Calculated properties

Task: estimate the r²SCAN+rVV10 result for orthorhombic SrYCuTe3 (space group #62).
Answer: crystal density 5.86 g/cc, energy above the lowest-energy combination of other phases -19 meV atom⁻¹ and E$_{coh}$ 4.41 eV atom⁻¹

Q: What does r2SCAN give for the (010) surface of CeNi (space group Cmcm)?
A: The adsorption energy of intact H$_{2}$O (r²SCAN) is -0.76 eV.

Q: What does r²SCANh give for triclinic Mg$_{8}$Cd$_{7}$ZnO$_{16}$ (space group #2)?
A: The mean atomic volume is 11 Å³/atom.

Q: What does r²SCAN+rVV10 give for the (001) surface of CrSBr (space group Pmmn)?
A: The specific surface energy is 0.1 J m⁻².

Task: estimate the r²SCAN+U+rVV10 result for the (010) surface of NiTeO4 (space group P21/c).
Answer: specific surface energy 1.4 J m⁻²

As measured, GdN (Fm-3m) has a saturation moment per atom of 3.5 μB.
Q: What does r²SCAN+rVV10 give for B1 GdN?
A: The magnetic moment per atom is 3.5 μB per atom.

Task: estimate the PBEsol result for higher manganese silicide Mn$_{4}$Si$_{7}$.
Answer: modulus of rigidity 143 GPa and modulus of elasticity in tension 350 GPa

Q: What does r²SCAN+rVV10 give for Cd2SnGeP4 (space group I-4)?
A: The mean atomic volume is 24 Å³/atom.

Task: estimate the r²SCAN+U result for monoclinic ZnNiGe$_{2}$O$_{6}$ (space group #15).
Answer: mean atomic volume 11 Å³/atom

Q: What does PBEsol give for orthorhombic NiPdSi$_{2}$ (space group #26)?
A: The mean atomic volume is 13 Å³/atom.

Task: estimate the r2SCAN result for orthorhombic NbSi (space group #71).
Answer: crystal density 6.03 g/cc, energy above the lowest-energy combination of other phases 126 meV atom⁻¹, E$_{coh}$ 6.08 eV atom⁻¹ and density of states at the Fermi level 0.16 per eV per atom

Task: estimate the r2SCAN result for hexagonal Zr$_{2}$TiN (space group #194).
Answer: modulus of rigidity 75 GPa and modulus of elasticity in tension 189 GPa

Task: estimate the r²SCAN+U result for the LuVO$_{3}$ perovskite(1 0 0) surface.
Answer: specific surface energy 1.6 J m⁻²

Q: What does r²SCAN+rVV10 give for hexagonal CsHgBi (space group #194)?
A: The E$_{f}$ is -0.4 eV atom⁻¹.

Task: estimate the PET-MAD, on structures that it relaxed and DFT didn't result for the (112) surface of NiZn3 (space group I4/mmm) (remark: on (112), next to Ni).
Answer: dissociation barrier of adsorbed H$_{2}$ (MLIP, on MLIP-relaxed structures) 0.12 eV and H$_{2}$ dissociation TS energy from a machine-learning potential on structures it optimized -0.21 eV

Q: What does r2SCAN give for telluropalladinite (Pd$_{9}$Te$_{4}$) (remark: with most of the surface rearranged)?
A: The degree of elongation of the equilibrium particle shape is 1.02, the Wulff shape flatness is 1.09, the Wulff area ratio A$_{hkl}$/A$_{total}$ for the dominant form is 23 %, the weighted surface energy of the Wulff shape is 0.765 J m⁻², the formation energy of a 5 nm nanoparticle is -0.206 eV atom⁻¹ and the degree of sphericity of the equilibrium crystal habit is 0.95.

Task: estimate the r²SCAN, with faces that a learned potential relaxed and DFT didn't result for orthorhombic ScHf$_{3}$Si$_{4}$ (space group #25).
Answer: E$_{f}$ (5 nm NP, from slabs relaxed by MLIP, not DFT) -0.586 eV atom⁻¹

Task: estimate the r2SCAN result for monoclinic Ta$_{3}$VO$_{8}$ (space group #8).
Answer: crystal density 7.64 g/cc, energy above the lowest-energy combination of other phases 92 meV atom⁻¹, E$_{coh}$ 7.13 eV atom⁻¹ and density of states at the Fermi level 0.07 per eV per atom

Q: What does r2SCAN give for the tetragonal V$_{2}$FeB$_{2}$(0 0 1) surface (space group #127) (slab: large)?
A: The r²SCAN adsorption energy of H is -1.61 eV, the r²SCAN adsorption energy of S is -4.51 eV and the r2SCAN-calculated ΔΔE_ads(H − S) is 2.90 eV.

Q: What does r²SCAN+rVV10 give for monoclinic BaHgPb (space group #12)?
A: The crystal density is 9.30 g/cc, the energy above the lowest-energy combination of other phases is -11 meV atom⁻¹, the E$_{coh}$ is 2.68 eV atom⁻¹ and the density of states at the Fermi level is 0.16 per eV per atom.

Q: What does r²SCAN+rVV10 give for orthorhombic K$_{2}$SnTe$_{2}$ (space group #36)?
A: The E$_{f}$ is -0.9 eV atom⁻¹.

Q: What does PBEsol give for the (311) surface of Sc2Co5GaB2 (space group P4/mbm) (no spin)?
A: The WF is 4.2 eV.

Experiment gives La (α, hexagonal, P63/mmc) a work function of 3.5 eV.
Task: estimate the r²SCAN+rVV10 result for the double hexagonal close-packed La(10-10) surface.
Answer: WF 3.2 eV

Task: estimate the r2SCAN result for the tetragonal AcAl$_{12}$(1 1 0) surface (space group #139).
Answer: WF 3.4 eV